Calculated properties

Q: What does DFT-PBE give for Sn2ZrTiO6 (tin zirconium titanium oxide) in P4mm, tetragonal?
A: The hole conductivity effective mass (directional harmonic mean) is 0.540 m_0.

Q: What does DFT-PBE give for LiAgSn2 intermetallic in P-3m1, trigonal (constrained to the LiCuSn2 lattice)?
A: The density of states N(E) averaged over approximately EF ± 0.2 eV is 0.398 states/eV per atom and the ⟨vF⟩ is 10.05 10⁵ m/s.

Q: What does DFT-PBE give for delafossite AuAlO2 in R-3m, rhombohedral?
A: The lowest ω_opt(Γ) (< 0 if imaginary) is -88.95 cm^-1.

Task: estimate the DFT-PBE result for a nanosheet of TaSnSe4 (tantalum tin selenide).
Answer: heat of formation -0.54 eV per atom

Q: What does DFT-PBEsol give for AlB2-type ThAl2 ([0001] axis strained uniaxially by -1.2%) (remark: without LO-TO splitting)?
A: The highest Γ-point phonon frequency is 391 cm^-1.

Q: What does DFT-PBEsol give for GaAl2P3 in C222 (-3% biaxial strain in the (010) plane)?
A: The cell volume per atom is 19.7 A^3/atom.

Task: estimate the optB88-vdW result for InGa3P3Sb in Pmm2 (+1.2% uniaxial strain along [100]).
Answer: computed Eg 0.00 eV

Task: estimate the DFT-HSE06 result for Pb4SSe3 in P4/mmm, tetragonal ([001] axis strained uniaxially by -3%).
Answer: computed Eg 0.40 eV